YZnGa3, (100)-cut slab, approx. thickness 8 Å, In instead of the outermost Ga by r²SCAN -> electronic DOS in a window of about ±0.2 eV centered on the Fermi energy 0.360 states/eV per atom
IrPtSi (space group F-43m) by OFR2 -> electronic DOS in a window of about ±0.2 eV centered on the Fermi energy 0.300 states/eV per atom, mean carrier speed at the Fermi energy 10.38 10⁵ m/s